Computed values

crystal & symmetry & system & method & remark & result \\
\hline
an isolated pair of neutral Ca and Ge atoms & - & lowest electronic state found, head-on collision, by centre-of-mass energy & scalar-relativistic ωB97M-V & not checked against measurements & r$_{min}$(E = 1000 eV) 0.526 Å; r$_{min}$(E = 3000 eV) 0.3574 Å \\
adsorbate-free CoSi$_2$(111) cut to expose an intact Si-Co-Si sandwich layer & - & O atom (in C4CoO4; bonded to C; O-C 1.15 Å; one of 6 alike) of reacted Co2(CO)8 (split into 2 × C4CoO4 (on Co and Si)), surface coverage 0.91 nm⁻² & r²SCAN ΔSCF on r²SCAN+rVV10 geometries & not checked against measurements; other products may be lower & O 1s binding energy shift relative to the average over inequivalent O atoms bonded to C in gas-phase Co$_2$(CO)$_8$, with the adsorbate-free surface's work function added -1.90 eV; initial-state part of the O 1s shift (relative to O bonded to C in gaseous Co2(CO)8, the mean over its unlike such atoms, after adding the adsorbate-free surface's work function) 0.05 eV; final-state (screening) part of the O 1s shift (relative to O bonded to C in gaseous Co2(CO)8, the mean over its unlike such atoms, after adding the adsorbate-free surface's work function) -1.95 eV \\
the reactant complex of the gas-phase oxidative addition Ru(CO)3 + N2H4 → Ru(NH2)2(CO)3 & - & singlet & PW6B95-D3(BJ)//ωB97X-D3(BJ) & not checked against measurements & H − H(separated reactants) at 298 K -140.5 kJ mol⁻¹ \\
*Ni(PF$_3$)$_4$ → *Ni(PF$_3$)$_3$ + *PF$_3$ on the Si-terminated (111) facet of NiSi$_2$ & - & - & harmonic transition-state theory on RPBE//rev-vdW-DF2 & only an estimate, as no saddle converged; the reactant is unbound in this method, so this means little & log10 of the rate constant of the forward reaction in s⁻¹ at 200 °C -4.9; log10 of the rate constant of the forward reaction in s⁻¹ at 300 °C -1.8; log10 of the rate constant of the forward reaction in s⁻¹ at 400 °C 0.4 \\
N adsorbed on clean Cu(111), coverage 9.1 nm⁻² & - & surface unit cell of 0.66 nm² & RPBE//r²SCAN+rVV10 & a rebuilt layer, which a real surface needn't reach; r2SCAN+rVV10 missed its lab check on level shifts & WF 4.76 eV; work function change upon surface modification 0.10 eV \\
reaction WH$_2$F$_2$(g) + e⁻ → WH$_2$F⁺(g) + F(g) + 2e⁻ & - & - & ωB97M-V//ωB97X-D3(BJ) & not checked against measurements; a ground state's spin is unsure & thermodynamic energy threshold E$_{thr}$ at 0 K 14.34 eV \\
Au_3 on clean Ta-terminated θ-TaN(0001) & - & lowest-energy structure found, unreacted with the surface & r²SCAN+rVV10 & this method missed its lab check; the program warned about an electronic state; the slab's magnetism may be an artefact & binding energy per atom relative to isolated adatoms (positive = bound) -0.04 eV; ΔE for detaching one adatom to infinite separation on the surface -0.02 eV; formation energy per metal atom (reference: bulk metal) -0.87 eV; per-atom atomization energy of the supported cluster, to free atoms and the bare surface 4.69 eV \\
the reaction Ru(C6H6)* + O* → Ru(cyclo[CCHCHCHCHCH])* + OH* on Ru(10-15) & - & - & optB88-vdW//rev-vdW-DF2 & the same calculation in rev-vdW-DF2 missed its lab check & barrier height from the separately adsorbed reactants 1.83 eV \\
gaseous Rh(NH3) & - & name: amminerhodium & binary-encounter-Bethe (BEB) theory on Hartree-Fock orbitals with an ωB97M-V threshold & not checked against measurements; Hartree-Fock's electronic state may differ from DFT's & k$_{iz}$ (Maxwellian, T$_e$ = 2 eV) 2e-15 m³/s; k$_{iz}$ (Maxwellian, T$_e$ = 3 eV) 8e-15 m³/s; k$_{iz}$ (Maxwellian, T$_e$ = 5 eV) 2.9e-14 m³/s; k$_{iz}$ (Maxwellian, T$_e$ = 10 eV) 9.5e-14 m³/s \\
bixbyite In2O3 & Ia-3 & interstitial Al, charge +3, no free-carrier scattering & PBEsol (partly with r²SCAN force constants) + T-matrix and Boltzmann transport & the same calculation in r2SCAN missed its lab check on dopants that give free carriers; the defect's scattering is probably a little low; rough, as it's largely extrapolated to long waves & phononic thermal conductivity at 300 K with 1 × 10²¹ defects per cubic centimetre 4.13 W/(m·K) \\
elementary step MoOBr$_2$* + * → MoOBr* + Br* on Mo(111) & - & - & rev-vdW-DF2 & this method missed its lab check; the saddle has no imaginary mode on a rigid slab & barrier height from the adsorbed reactant to the transition state 0.13 eV \\
beta-Si3N4 & P63/m & interstitial Si, charge -1, spin 1/2, about Cs symmetry, nucleus: Si with 4 N at 1.72 to 1.80 Å, 2.84 Å from the atom with the most spin, mean of 2 alike & HSE06 & the isotropic part lacks core polarization & isotropic hyperfine constant a(²⁹Si) -6.65 MHz; anisotropic part b of the silicon-29 hyperfine interaction (where A∥ = a + 2b) -0.43 MHz \\
SnBr$_4$ in solid form & - & P21/c phase, molecular solid, 4 formula units in each primitive cell & rev-vdW-DF2 & this method missed its lab check on differences between like compounds; this functional's sublimation energies depend on the pseudopotentials & magnitude of the static lattice energy (vibrations neglected) 67.2 kJ mol⁻¹; heat of sublimation at 298 K 62.2 kJ mol⁻¹; energy required to separate the crystal into isolated molecules frozen at their crystal geometry 67.4 kJ mol⁻¹; energy of the gas-phase optimised molecule relative to the isolated molecule in its crystal conformation -0.2 kJ mol⁻¹ \\
α-cristobalite SiO2(101) with 4.9 single silanols per nm² & - & band of the Si-O stretch of OH bonded to Si (mixed with the motion of the slab's own bonds; the 2nd highest in wavenumber of 3 such; one mode per cell) at the reacting site after the step O-H* + Si(nPr)(OMe)3 → O-Si(nPr)(OMe)2* + MeOH, 1.6 nm² cell & PBEsol & not checked against measurements; the product may have lower forms; rough, from few k-points & I$_{IR}$ per cell (in-plane, x + y) 130 km/mol \\
interstitial H near the SiO$_2$/Si$_{0.75}$Ge$_{0.25}$(110) interface, with the Si$_{0.75}$Ge$_{0.25}$ strained to Si & - & 0.6 Å into the Si$_{0.75}$Ge$_{0.25}$ from interface 2, 2 Si neighbours at charge +1, 1 Si at charge -1 & r2SCAN & one site in one model; the same calculation in HSE06 missed its lab check & effective correlation energy U (negative for negative-U behavior), charge state 0 -0.26 eV \\
the reaction tmeda* → CH3N(CH3)CH2CHN(CH3)CH3* + H* on Ni/Si-terminated NiSi(010) (axes b < a < c) & - & tmeda: tetramethylethylenediamine & harmonic transition-state theory on optB88-vdW//rev-vdW-DF2 & the same calculation in rev-vdW-DF2 missed its lab check on barriers & log10 of the rate constant of the forward reaction in s⁻¹ at 200 °C 4.2; log10 of the rate constant of the forward reaction in s⁻¹ at 300 °C 5.9; log10 of the rate constant of the forward reaction in s⁻¹ at 400 °C 7.2; base-10 logarithm of the per-site reverse rate constant in s⁻¹ at 300 °C and unit coverages -1.1; log10 of the reactive sticking coefficient at 300 °C -0.6 \\
amorphous Ga-Zn oxide (Ga:Zn = 5:1) & - & Ga atom (bonded to 5 O at 1.83 to 2.00 Å), defect-free, quenched sample 1 & r²SCAN with semicore states & such values missed their lab check; a learned potential made the glass & ⁷¹Ga QCC (C_Q) -8.4 MHz \\
CH3C(CH)N* → CH3C(C)N* + H* on the Al-terminated Al3Ta(110) surface & - & - & harmonic transition-state theory on r²SCAN+rVV10//rev-vdW-DF2 & the same calculation in rev-vdW-DF2 missed its lab check on barriers; no saddle, as the path falls straight to the products & log10 of the rate constant of the forward reaction in s⁻¹ at 200 °C -2.9; log10 of the rate constant of the forward reaction in s⁻¹ at 300 °C -0.3; log10 of the rate constant of the forward reaction in s⁻¹ at 400 °C 1.5; base-10 logarithm of the per-site reverse rate constant in s⁻¹ at 300 °C and unit coverages 3.0 \\
fluorinated monoclinic HfO2(-111), with 18.3 F per nm² & - & ligand transfer F* + BBr3 → Br* + BFBr2, which hands Br to a top Hf atom (originally bonded to 5 F and 3 O), 1.31 nm² cell & r²SCAN+rVV10 & the starting site has a lower form; the surface is metastable, as it has a lower form & zero-point correction to the activation barrier from the adsorbed state 0.00 eV; ΔZPE‡ (separated reactants → TS) 0.01 eV; change in zero-point energy on adsorption, before reaction 0.01 eV \\
free-standing (110)-cut membrane of rutile-structured TiO$_2$ (P42/mnm) comprising 4 cationic layers & - & 2×1 slab, +2 O (as peroxide) per surface per 38 Å² cell & HSE06 on r²SCAN+rVV10 geometries & not checked against measurements; the k-mesh can miss a band edge & electron affinity from the bulk CBM, averaged over both surfaces 5.15 eV \\
reaction of HF with Si(OH)$_3$–OSiH$_3$ (model compound for SiO$_2$) that cleaves the Si–O linkage in aqueous solution & - & 6 additional explicit water molecules, 1 M etchant, associative mechanism & ωB97M-V/C-PCM//B3LYP-D4 & this method missed its lab check; the change with temperature is unreliable & log10 of the per-bond transition state theory rate in s⁻¹ at 80 °C in 1 M etchant 1.0 \\
a free-standing (101) film of 4 cation layers cut from polar orthorhombic (Pca21) Hf0.5Zr0.5O2 & - & polar axis c, Hf and Zr in alternate planes, with 1 × (F⁻ added on the positive face and O replaced by F on the negative face) per 37 Å² cell & r²SCAN+rVV10 & not checked against measurements & in-plane surface stress τ in the direction of the 5.04 Å cell vector (positive in tension) -0.09 N/m; surface stress f$_⊥$ (perpendicular to the 5.04 Å cell edge, positive for tension) 2.07 N/m; abs. shear surface stress (along the 5.04 Å cell axis) 1.09 N/m \\
gas-phase reaction Ir(MeCp)(C2H4)2 → Ir(MeCp)(C2H4) + C2H4 & - & - & ωB97M-V//PBE0-D3(BJ) & not checked against measurements & ΔH$_{diss}$(298 K) of the bond 197.3 kJ mol⁻¹; reaction Gibbs energy, Δ$_r$G, at T = 298 K and p = 1 bar 146 kJ mol⁻¹; reaction Gibbs energy, Δ$_r$G, at T = 500 K and p = 1 bar 110 kJ mol⁻¹; reaction Gibbs energy, Δ$_r$G, at T = 700 K and p = 1 bar 76 kJ mol⁻¹ \\
the gas-phase dissociative ionization e⁻ + Bi(NH2)2 → Bi(NH2) + NH2⁺ + 2 e⁻ & - & - & PBE0-D3(BJ)//ωB97X-D3(BJ) & not checked against measurements & thermodynamic energy threshold E$_{thr}$ at 0 K 13.02 eV \\